DFT results

a single Mo adatom on Cu(100) with Cr in a quarter of its top layer was studied in RPBE (remark: not checked against measurements; the program warned about an electronic state; functionals disagree on its spin; the added element's arrangement is assumed), where its Ea for exchange with a surface atom equals 0.559 eV.
Within PBEsol on HSE06 geometries, Fe on Al's site in wurtzite AlN (P63mc) (charge 0, spin 5/2, about C3v symmetry, nucleus: Fe with 4 N at 1.95 to 1.97 Å, part of the defect and with the most spin) (remark: transition-metal guests' couplings missed their lab check; the orbital term is left out, and may be large) is found to have an A_iso(⁵⁷Fe) of -11.4 MHz and an iron-57 axial hyperfine constant (A∥ − A_iso)/2 of 0.07 MHz.
anatase TiO2(001) with 0.8 HCl per nm² adsorbed on the clean surface (A = 1.28 nm² per surface cell) was studied in r²SCAN+rVV10 (remark: a rebuilt layer, which a real surface needn't reach; the starting surface has a lower form), where its mean Bader charge of added H bonded to 1 O equals 0.63 e and its d(H-O), mean for added H bonded to 1 O equals 0.980 Å.
Au(C2H4NO2)(OH)⁻ (aq) (linear, singlet, ligand bound by 1 amine N; ligand, in any protonation state: glycinate) was studied in B3LYP-D4/C-PCM with 12 explicit outer waters, where its average Au–N(amino) bond distance equals 2.062 Å, its average Au–OH bond length equals 2.034 Å, its total number of HBs donated to the outer solvating waters equals 2 and its number of solute–outer water hydrogen bonds with the solute as acceptor equals 8.
Within r²SCAN+rVV10, the etch step (*Si)2SiBr2 + Br2(g) → (*Si)SiBr3 + *SiBr (Br2 breaking the Si-Si back bond; once the site has reacted with 1 HBr) on silicon (100) surface in the 2×1 reconstruction with one hydrogen atom at each end of every dimer (1.18 nm² slab model) is found to have a zero-point vibrational energy (ZPVE) correction to the pre-reaction adsorption energy of 0.01 eV and a ZPE(product) − ZPE(separated reactants) of 0.02 eV.
Within r²SCAN+rVV10, the band of the symmetric Mo-Si stretch of SiH bonded to four Mo (one mode per cell) at the reacting site after the step SiH2* → SiH* + H* (earlier: SiH4 dissociates at its bond to H, then the fragment gives H to the face) on clean Mo(110) surface (A_cell = 1.1 nm²) (remark: such values missed their lab check in r2SCAN+rVV10; the product may have lower forms) is found to have a harmonic frequency of 400 cm^-1 and a harmonic vibrational frequency upon H-to-D isotopic substitution of 394 cm^-1.
Within DD-RSH-CAM, interstitial Au in ZrSiO4 (I41/amd) (remark: a lower state may be missing; the guest may have taken a host atom's site; spin-orbit coupling matters here, and is left out; the carriers may be the host's own; less sure for a partly filled d or f shell; this method missed its lab check) is found to have a transition level ε(+/-) measured from the VBM of 5.50 eV and a transition level ε(+/-) measured down from the CBM of 2.49 eV.
The reaction La-O + H2 → La-H + H-O of one molecule with one La-O bond in amorphous La2O3 (at one 2.41 Å bond picked as typical, with the attacked La bonded to 7 O, and the leaving O to 3 La at angles of 104° and 122° to the bond) was studied in r²SCAN+rVV10 (remark: not checked against measurements; a learned potential made the glass; other bonds change too; the search is unsure in glasses with a metal; includes a lasting rearrangement of the glass), where its relative energy ΔE of the reactant complex (free gas + empty glass = 0) equals 0.51 eV.
Nickel at the silicon position in β-SiC (3C stacking, Q = 0 e, electron spin 1, symmetry ≈ Cs) was studied in PBEsol on HSE06 geometries, where its total spin population on the C atoms equals 0.94 electrons, its total spin population on the Ni atoms equals 0.82 electrons and its total spin population on the Si atoms equals 0.23 electrons.
An In atom (bonded to 5 O; 3.82 Å from the defect) at an O vacancy (charge +2; the missing O was bonded to 2 Ga and 1 Zn; nearest metals Zn at 2.1 Å, Ga at 2.3 Å, Ga at 2.9 Å, Ga at 3.0 Å and Zn at 3.7 Å) in amorphous mixed oxide of indium, gallium and zinc in the atomic proportions 1:2:1 was studied in r2SCAN meta-GGA (remark: such values missed their lab check, which had only other elements; a learned potential made the glass), where its ¹¹⁵In quadrupolar coupling constant C_Q equals 96 MHz and its quadrupolar asymmetry parameter ηQ equals 0.56.
Within r²SCAN+rVV10//rev-vdW-DF2, CH3 adsorbed on Si-terminated NiSi2(111) precovered with 3.5 CH3 per nm² (1.15 nm² cell) (remark: the same calculation in rev-vdW-DF2 missed its lab check on clean surfaces) is found to have an adsorption energy ΔE_ads (exothermic negative) of -2.45 eV and an adsorption energy relative to that on the clean surface (positive = destabilized) of 0.26 eV.
Within r²SCAN-D4/SMD//B3LYP-D4, the aqueous oxidation of the Si-H bond of Si(OH)3-H by peracetic acid with HF (+3 explicit H2O, [preassociated etchant] = 1 M, stepwise oxidation) (remark: this method missed its lab check) is found to have a relative Gibbs energy of the pre-reactive complex (25 °C, separated reactants as zero) of 8.0 kJ/mol, a ΔG_TS1 vs. isolated reactants (Si–O bond making plus 2 H transfers, T = 25 °C) of 53.4 kJ/mol, a relative Gibbs energy of the intermediate adduct (25 °C, separated reactants taken as zero) of 47.0 kJ/mol, a Gibbs energy at 25 °C of the 2nd TS (forming bond H–O, breaking bonds Si–H and O–O) minus that of the separated reactants of 47.5 kJ/mol and a ΔG of the product complex vs. separated reactants (25 °C) of -455.7 kJ/mol.
Within HISS, a Ge dangling bond (backed by three Ge) near the interface of GeO2 on Ge(001) (0.9 Å into the Ge from interface 1, total charge 0, reaction: Ge-Cl + H2O → Ge-OH + HCl) (remark: one path at one site in one model; not checked against measurements) is found to have a forward energy barrier of 1.01 eV.
a free-standing (001) film of 6 cation layers cut from monoclinic (P21/c) HfO2 (2×1 cell, bare, doped with 1 La for Hf and 1 F for O per 53 Å² cell, dopants in the middle layers) was studied in PBEsol on r²SCAN+rVV10 geometries (remark: not checked against measurements), where its E_sol(La), hexagonal La2O3 and HF consumed, monoclinic HfO2 and H2O released equals 0.196 eV per La and its magnitude of the change in the vacuum-level step ΔE_vac due to doping equals 0.31 eV.
Within RPBE//rev-vdW-DF2, AlH(CH3)2 adsorbed on Al-terminated RuAl(100) precovered with 2.5 Me-amd per nm² (1.61 nm² cell, Me-amd: N,N'-dimethylacetamidinate) (remark: the same calculation in rev-vdW-DF2 missed its lab check on clean surfaces; the clean surface's cell may differ in width) is found to have an adsorption energy relative to that on the clean surface (positive = destabilized) of 1.10 eV.
an adlayer of SiF on Ir(100) (1.19 nm² cell) was studied in rev-vdW-DF2, where its Φ at 8.4 adsorbates per nm² equals 6.57 eV, its average QTAIM (Bader) charge per adsorbate at 8.4 nm⁻² equals 1.03 e, its Φ at 10.1 adsorbates per nm² equals 6.45 eV, its average QTAIM (Bader) charge per adsorbate at 10.1 nm⁻² equals 1.14 e, its Φ at 10.9 adsorbates per nm² equals 6.38 eV and its average QTAIM (Bader) charge per adsorbate at 10.9 nm⁻² equals 1.19 e.
The reaction O-SiHCl(OH)* + H2O → O-SiH(OH)2* + HCl (co-reactant's ligand exchange; following O-H* + SiHCl3 → O-SiHCl2* + HCl and then O-SiHCl2* + H2O → O-SiHCl(OH)* + HCl; the grafted Si is bonded to one O of the surface) on hydroxylated α-cristobalite SiO2(101) (single silanols, 4.9 OH/nm²) (lateral cell size 1.63 nm²) was studied in r²SCAN+rVV10, where its d_Si–O (newly formed bond, final state) equals 1.61 Å.
the reaction Ti(cyclo[CCHCHCHCH])(CH3)2(Cp)* → Ti(CH3)2(Cp)* + cyclo[CCHCHCHCH]* on Si-terminated TiSi(210) (axes b < c < a) was studied in harmonic transition-state theory on RPBE//rev-vdW-DF2, where its log10(k_rev/s⁻¹) at 300 °C, per site at unit coverages equals -1.5.
Within LAK on r²SCAN geometries, an O atom (bonded to 3 Ga; 2.63 Å from the defect) at interstitial H (charge -1; as H on metal; nearest metals Ga at 1.6 Å, Ga at 2.3 Å, Ga at 3.0 Å, Ga at 3.1 Å and Ga at 3.2 Å) in amorphous Ga2O3 (remark: such values missed their lab check; a learned potential made the glass; usually not the lowest form at this charge) is found to have a ¹⁷O C_Q of -3.23 MHz.
An O atom (bonded to 1 In and 2 Ga; 2.65 Å from the defect) at interstitial H (charge +1; as a hydroxyl; nearest metals Ga at 2.3 Å, Ga at 2.5 Å, Ga at 2.6 Å, Ga at 3.0 Å and Ga at 3.2 Å) in amorphous In-Ga mixed oxide with a molar In-to-Ga ratio of 1:5 was studied in HSE06 on r²SCAN geometries (remark: such values missed their lab check; a learned potential made the glass; the sign means little, as η is near 1), where its ¹⁷O C_Q equals -5.02 MHz.
the first transition state in the aqueous cleavage of the Si-O bond of Si(OH)3-OB(OH)3⁻ (a cluster model of borosilicate glass) by HF with H3PO4 (3 further explicit waters, etchant at 1 mol/L, its parts already together, associative path; at this point: Si-F forms) was studied in B3LYP-D4/C-PCM, where its d(Si–O) for the bond to the leaving group equals 1.614 Å, its magnitude of the imaginary wavenumber equals 176 cm^-1, its Si···F distance for the bond being formed equals 2.164 Å and its angle between the incoming and leaving groups at the reaction center equals 86 °.
Within PBEsol + transition-state theory with r²SCAN vibrations, Al3Hf (I4/mmm) (D0_22-ordered, no deviation from stoichiometry) (remark: the same calculation in r2SCAN missed its lab check on diffusion in compounds; a lower path may exist) is found to have a local Arrhenius slope −kB ∂ln D/∂(1/T) at 300 °C for net-transport, non-tracer D of whole formula units along c of 4.65 eV, a log10[Df.u. (cm² s⁻¹)] for net mass transport, not tracer diffusion, at 100 °C, ∥ c of -62.7, a log10[Df.u. (cm² s⁻¹)] for net mass transport, not tracer diffusion, at 300 °C, ∥ c of -40.8 and a log10[Df.u. (cm² s⁻¹)] for net mass transport, not tracer diffusion, at 400 °C, ∥ c of -34.7.
Within r²SCAN on HSE06 geometries, a pair made of fluorine at the oxygen position and titanium at the hafnium position in HfO2 (Pca21) (charge +2, spin 1/2, on the O site with 3 Hf at a mean 2.10 Å, about C1 symmetry, nucleus: Ti with 6 O at 1.88 to 2.10 Å and 1 F at 2.47 Å, part of the defect, 2.1 Å from the atom with the most spin) (remark: transition-metal guests' couplings missed their lab check; much of the isotropic part may be the PAW potential's error; the electron may be partly the host's own; the orbital term is left out, and may be large; in a test radical the isotropic part was over 25% off the all-electron value) is found to have an isotropic part of the ⁴⁷Ti hyperfine tensor of 6.49 MHz.
The reaction La(Me2amd)* + 2 Cl* → La vacancy + LaCl2(Me2amd)(g) (Me2amd = N,N'-dimethylacetamidinate) at a top La atom (originally bonded to 8 Cl) on (10-10) facet of LaCl3 (A = 1.96 nm² per surface cell) was studied in RPBE//r²SCAN+rVV10 (remark: not checked against measurements), where its E_des of the etch product equals 1.37 eV.